Pt4Se7S [P3m1] | optB88-vdW | average DOS within approximately ±0.4 eV of the Fermi level 0.229 states/eV per atom
CrF6 [R-3], at 2 GPa | rVV10 | lowest q = 0 optical phonon frequency ν_opt (minus sign if imaginary) 115.5 1/cm
ZrCuAg [P4/nmm] | DFT-HSE06 | bulk modulus B 106 GPa
HfZr2N3 [P-6m2] | PET-MAD-S 1.6 (machine-learned potential) (remark: without LO-TO splitting) | highest Γ-point phonon frequency 641 1/cm
AuIn2 [P4/nmm] | DFT-r2SCAN | cell parameter a 3.537 angstrom | unit-cell edge length c 11.06 angstrom | density 10.24 g/cc | mean nearest-neighbor separation 3.039 angstrom; vs lab value: AuIn2 (Fm-3m): density = 10.3 g/cm³
ordered Ba0.25Ca0.75Te [P4/mmm] | MVS | hole effective mass m_h* harmonically averaged over directions 0.407 m₀
ordered AlAs0.4Sb0.6 [I-4m2] | DFT-r2SCAN | hole effective mass m_h* harmonically averaged over directions 0.222 m₀
CaPdZnGa2 [I-4m2] | PET-OMat-S (machine-learned potential) | average volume per atom 20 Å³/atom
V6N [P-31m], on the lattice of Mn6N | DFT-r2SCAN | mean nearest-neighbor separation 1.853 angstrom | d_avg (V site to first-shell neighbours) 1.853 angstrom
BeCd2Zn2Te5 [R3m] | DFT-r2SCAN | lowest q = 0 optical phonon frequency ν_opt (minus sign if imaginary) 23.25 1/cm
Ti4WRu3 [P4/mmm], on the lattice of Ti4WCo3 | r²SCAN+rVV10 (remark: doubtful) | average DOS within approximately ±0.2 eV of the Fermi level 0.499 states/eV per atom
Mg6Hf2ZrIn3 [C2/m], at 8 GPa | DFT-r2SCAN | largest Hf–ligand distance in the first coordination shell 3.027 angstrom | ΔV/V_0 -8.821 %
Cs2CaZn2Se3S [Cm] | DFT-PBEsol | heat of formation -1.2 eV per atom
ScInS2 [P6_3/mmc] | DFT-PBEsol (remark: without LO-TO splitting) | highest Γ-point phonon frequency 360 1/cm
LaPtIn3 [I4mm], +2% biaxial strain in the (001) plane, other dimensions held | PET-OMAD-S (machine-learned potential) (remark: doubtful: it relaxed to a cell whose proportions differ from the given one's by over 8%) | lowest q = 0 optical phonon frequency ν_opt (minus sign if imaginary) 24.08 1/cm
ordered W0.75Mo0.25 [P4/mmm] | DFT-r2SCAN | bulk modulus B 308 GPa
ordered AlP0.6As0.4 [Imm2], at 4 GPa | DFT-HSE06 | calculated smallest direct gap 2.086 eV
MgCuZn2 [P6_3/mmc] | DFT-HSE06 (remark: doubtful: it includes the strain energy of another functional's geometry) | heat of formation -0.1 eV per atom
MgHgZn3S5 [R3m] | r²SCAN+D3(BJ) | effective mass of electrons 0.20 m₀
SrCaCl2Br2 [P-1] | DFT-PBEsol | calculated energy band gap 4.9 eV
TiVWSi6 [Fmm2] | DFT-r2SCAN | EPC constant λ 0.315 | electron mean free path (EMFP) at 300 K 8.814 nm
Ga2Al2As3Sb [Cmm2] | DFT-r2SCAN | hole effective mass m_h* harmonically averaged over directions 0.172 m₀
NbPtAl2 [P4/mmm], +1.5% uniaxial strain along [001] | DFT-PBEsol (remark: doubtful) | energy difference ΔE with respect to the unstrained lattice 0.333 meV/atom
ZnSc2InN [P4/mmm] | DFT-r2SCAN | lowest q = 0 optical phonon frequency ν_opt (minus sign if imaginary) 39.16 1/cm | ρ_ab (phonon-limited, 300 K) 50.71 μΩ-cm | phonon contribution to the c-axis resistivity at 300 K 70.52 μΩ-cm | EPC constant λ 0.373 | electron mean free path (EMFP) at 300 K 5.988 nm